Computed values

## YUO4 (space group Fddd)
DFT-r2SCAN results
formation energy from the elements: -3.8 eV atom⁻¹

## CoScSi2 (space group No. 63)
DFT-r2SCAN results
formation energy from the elements: -0.7 eV atom⁻¹

## InGa7O12 (space group P-1)
r2SCANh results
formation energy from the elements: -2.1 eV atom⁻¹

## Al3O5H (space group No. 1)
DFT-r2SCAN results
formation energy from the elements: -2.9 eV atom⁻¹

## NaBiS2 (space group I41/amd)
r2SCAN+rVV10 results
formation energy from the elements: -0.9 eV atom⁻¹

## Pt5Sc (space group No. 65)
DFT-r2SCAN results
formation energy from the elements: -0.8 eV atom⁻¹

## Lu32LiO45N (space group No. 1), NSP calculation
DFT-r2SCAN results
formation energy from the elements: -3.7 eV atom⁻¹

## ReTiC2 (space group No. 194)
DFT-r2SCAN results
formation energy from the elements: -0.3 eV atom⁻¹

## InCs3O3 (space group No. 64)
DFT-HSE06 results
formation energy from the elements: -1.3 eV atom⁻¹

## CdLi4Ge2Te2Se5 (space group No. 1)
r2SCAN+rVV10 results
formation energy from the elements: -0.8 eV atom⁻¹

## Sn2Ti5B8 (space group No. 164)
r2SCAN+rVV10 results
formation energy from the elements: -0.9 eV atom⁻¹

## FeSi5O12 (space group P2)
r2SCAN+U results
formation energy from the elements: -2.7 eV atom⁻¹

## Hf2BSb (space group No. 194)
DFT-r2SCAN results
formation energy from the elements: -0.7 eV atom⁻¹

## Zr3O (space group R32)
DFT-r2SCAN results
formation energy from the elements: -1.5 eV atom⁻¹

## Nb3Ga4O14 (space group No. 2)
DFT-r2SCAN results
formation energy from the elements: -2.4 eV atom⁻¹

## Pb2ZrO6 (space group Pbcn)
DFT-r2SCAN results
formation energy from the elements: -1.9 eV atom⁻¹

## InLaN2 (space group No. 62)
DFT-r2SCAN results
formation energy from the elements: -0.8 eV atom⁻¹

## NaPt2Au3O6 (space group C2/m)
HSEsol results
formation energy from the elements: -0.5 eV atom⁻¹

## TlSiAsO6 (space group P312)
r2SCAN+rVV10 results
formation energy from the elements: -1.8 eV atom⁻¹

## InSc3Cu4Ba6O10Se4 (space group No. 38)
DFT-r2SCAN results
formation energy from the elements: -2.4 eV atom⁻¹

## AcB6 (space group No. 221)
DFT-r2SCAN results
formation energy from the elements: -0.6 eV atom⁻¹

## NbTlO4 (space group No. 13)
DFT-HSE06 results
formation energy from the elements: -1.9 eV atom⁻¹

## WMgSiN4 (space group No. 146)
DFT-r2SCAN results
formation energy from the elements: -0.9 eV atom⁻¹

## Al2GaHf (space group No. 123)
DFT-r2SCAN results
formation energy from the elements: -0.4 eV atom⁻¹